Calculated properties

Al (Fm-3m, no. 225), random substitution of aluminum by sulfur, 2.9 per 100 lattice sites, atoms at rest, averaged over directions by r²SCAN + Kubo-Greenwood on PBEsol geometries (remark: many defects may have changed form on relaxing) -> residual resistivity ρ<sub>0</sub> 12.3 μΩ-cm, ρ<sub>res</sub>/c (c = defect concentration) 4.3 μΩ cm per % of sites
Ir (Fm-3m, no. 225), random substitution of iridium by copper, 12.0 per 100 lattice sites, atoms at rest, averaged over directions by r²SCAN + Kubo-Greenwood on PBEsol geometries -> residual resistivity ρ<sub>0</sub> 40.8 μΩ-cm, ρ<sub>res</sub>/c (c = defect concentration) 3.4 μΩ cm per % of sites
Rh-Al compound RhAl (Pm-3m, no. 221), random substitution of aluminum by silicon, 2.8 per 100 lattice sites, or 6% of the Al sites, atoms at rest, averaged over directions by LDA + Kubo-Greenwood on PBEsol geometries (remark: the extrapolation to zero broadening is over 20% unsure) -> residual resistivity ρ<sub>0</sub> 5.1 μΩ-cm, ρ<sub>res</sub>/c (c = defect concentration) 1.8 μΩ cm per % of sites
Ru-Al compound RuAl (Pm-3m, no. 221), random substitution of ruthenium by indium, 2.8 per 100 lattice sites, or 6% of the Ru sites, atoms at rest, averaged over directions by r²SCAN + Kubo-Greenwood on PBEsol geometries -> residual resistivity ρ<sub>0</sub> 20.0 μΩ-cm, ρ<sub>res</sub>/c (c = defect concentration) 7.1 μΩ cm per % of sites
Ir-Al compound IrAl (Pm-3m, no. 221), random substitution of aluminum by silicon, 2.8 per 100 lattice sites, or 6% of the Al sites, atoms at rest, averaged over directions by r²SCAN + Kubo-Greenwood on PBEsol geometries (remark: over 15% unsure, as the sampled cells differ; the extrapolation to zero broadening is over 20% unsure; unreliable and perhaps mostly an artifact, as the method gives even the perfect crystal a sizable resistivity) -> residual resistivity ρ<sub>0</sub> 6.0 μΩ-cm, ρ<sub>res</sub>/c (c = defect concentration) 2.1 μΩ cm per % of sites
W (Im-3m, no. 229), random substitution of tungsten by chlorine, 12.0 per 100 lattice sites, atoms at rest, averaged over directions by LDA + Kubo-Greenwood on PBEsol geometries (remark: spin-orbit coupling, which is left out, would probably raise it; the lattice partly rebuilt itself on relaxing) -> residual resistivity ρ<sub>0</sub> 115 μΩ-cm, ρ<sub>res</sub>/c (c = defect concentration) 9.6 μΩ cm per % of sites
Rh (Fm-3m, no. 225), random substitution of rhodium by fluorine, 5.8 per 100 lattice sites, atoms at rest, averaged over directions by r²SCAN + Kubo-Greenwood on PBEsol geometries (remark: many defects may have changed form on relaxing) -> residual resistivity ρ<sub>0</sub> 21.7 μΩ-cm, ρ<sub>res</sub>/c (c = defect concentration) 3.8 μΩ cm per % of sites
a-Rh<sub>35</sub>Ti<sub>65</sub>, melt-quenched, atoms at rest by r²SCAN + Kubo-Greenwood on PBEsol geometries (remark: this method missed its lab check on glasses; a learned potential made the glass) -> residual resistivity ρ<sub>0</sub> 165 μΩ-cm
Zr-Al compound Zr<sub>4</sub>Al<sub>3</sub> (P6/mmm, no. 191), atomic site-swapping disorder, long-range order parameter 0.01, where 1 is ordered and 0 random, atoms at rest, averaged over directions by PBEsol + Kubo-Greenwood (remark: not checked against measurements; the lattice partly rebuilt itself on relaxing; a cell changed shape, which a film might not allow) -> residual resistivity ρ<sub>0</sub> 171 μΩ-cm
Ru (P6<sub>3</sub>/mmc, no. 194), random substitution of ruthenium by iridium, 25.0 per 100 lattice sites, atoms at rest, averaged over directions by r²SCAN + Kubo-Greenwood on PBEsol geometries (remark: the extrapolation to zero broadening is over 20% unsure; spin-orbit coupling, which is left out, would probably raise it) -> residual resistivity ρ<sub>0</sub> 3.8 μΩ-cm, ρ<sub>res</sub>/c (c = defect concentration) 0.15 μΩ cm per % of sites
titanium silicide (TiSi) (Pnma, no. 62), random substitution of silicon by nitrogen, 6.2 per 100 lattice sites, or 12% of the Si sites, atoms at rest, averaged over directions by LDA + Kubo-Greenwood on PBEsol geometries (remark: may be somewhat high, as the method gives the perfect crystal a resistivity too; the host has few or slow carriers, so it may be off severalfold; many defects may have changed form on relaxing) -> residual resistivity ρ<sub>0</sub> 192 μΩ-cm, ρ<sub>res</sub>/c (c = defect concentration) 31 μΩ cm per % of sites
Ti5Si3 (P63/mcm), randomly placed Si vacancies, 6.2 per 100 lattice sites, or 17% of the Si sites, begun with parallel moments, atoms at rest, averaged over directions, two spin channels in parallel by PBEsol + Kubo-Greenwood (remark: spin mixing could raise it; may be somewhat high, as the method gives the perfect crystal a resistivity too; the host has few or slow carriers, so it may be off severalfold; relaxed without spin) -> residual resistivity ρ<sub>0</sub> 141 μΩ-cm, ρ<sub>res</sub>/c (c = defect concentration) 23 μΩ cm per % of sites
ruthenium silicide (RuSi) (Pm-3m, no. 221), random substitution of silicon by chlorine, 6.1 per 100 lattice sites, or 12% of the Si sites, atoms at rest, averaged over directions by LDA + Kubo-Greenwood on PBEsol geometries -> residual resistivity ρ<sub>0</sub> 85.2 μΩ-cm, ρ<sub>res</sub>/c (c = defect concentration) 14 μΩ cm per % of sites
zirconium silicide (Zr<sub>2</sub>Si) (I4/mcm, no. 140), random substitution of silicon by zirconium, 6.2 per 100 lattice sites, or 19% of the Si sites, atoms at rest, averaged over directions by r²SCAN + Kubo-Greenwood on PBEsol geometries -> residual resistivity ρ<sub>0</sub> 184 μΩ-cm, ρ<sub>res</sub>/c (c = defect concentration) 30 μΩ cm per % of sites
Ni-Al compound NiAl (Pm-3m, no. 221), random substitution of nickel by platinum, 6.1 per 100 lattice sites, or 12% of the Ni sites, atoms at rest, averaged over directions by r²SCAN + Kubo-Greenwood on PBEsol geometries (remark: spin-orbit coupling, which is left out, would probably raise it) -> residual resistivity ρ<sub>0</sub> 5.4 μΩ-cm, ρ<sub>res</sub>/c (c = defect concentration) 0.88 μΩ cm per % of sites
a-Ru<sub>35</sub>Nb<sub>65</sub>, melt-quenched, atoms at rest by r²SCAN + Kubo-Greenwood on PBEsol geometries (remark: this method missed its lab check on glasses; not fully relaxed; a learned potential made the glass) -> residual resistivity ρ<sub>0</sub> 111 μΩ-cm
Cu (Fm-3m, no. 225), random substitution of copper by zinc, 5.8 per 100 lattice sites, atoms at rest, averaged over directions by PBEsol + Kubo-Greenwood -> residual resistivity ρ<sub>0</sub> 1.2 μΩ-cm, ρ<sub>res</sub>/c (c = defect concentration) 0.21 μΩ cm per % of sites
titanium silicide (TiSi<sub>2</sub>) (Fddd, no. 70), random substitution of silicon by argon, 6.2 per 100 lattice sites, or 9% of the Si sites, atoms at rest, averaged over directions by LDA + Kubo-Greenwood on PBEsol geometries (remark: many defects may have changed form on relaxing) -> residual resistivity ρ<sub>0</sub> 142 μΩ-cm, ρ<sub>res</sub>/c (c = defect concentration) 23 μΩ cm per % of sites